Computed values

Task: estimate the r2SCAN result for the gallium oxide Ga₂O₃ (R3m).
Answer: K/G 2.62, longitudinal speed of sound 7.29 km/s, transverse sound velocity 3.66 km/s, mean sound speed 4.11 km/s, θD 564 K and minimum lattice thermal conductivity κ_min 1.7 W m⁻¹ K⁻¹
When Ga2O3 (C2/m) is measured, the Debye temperature is 738 K.

Q: What does r2SCAN give for the strontium gallium nitride Sr₆Ga₅N (R3̄c) (remark: metallic, and in good metals electrons carry most of the heat)?
A: The K/G is 1.54, the longitudinal speed of sound is 4.01 km/s, the transverse sound velocity is 2.37 km/s, the mean sound speed is 2.63 km/s, the θD is 259 K and the minimum lattice thermal conductivity κ_min is 0.53 W m⁻¹ K⁻¹.